cassiterite (SnO2), N substituting for O (NO), charge 0, spin 1/2, about C2v symmetry, nucleus: Sn with 5 O at 2.05 to 2.08 Å and 1 N at 2.11 Å, 2.11 Å from the atom with the most spin, mean of 2 alike; HSE06 (remark: the isotropic part lacks core polarization); tin-119 hyperfine tensor eigenvalue with the smallest absolute value: 339 MHz; intermediate-magnitude principal value of the ¹¹⁹Sn hyperfine tensor: 340 MHz; largest-magnitude ¹¹⁹Sn A-tensor principal component: 370 MHz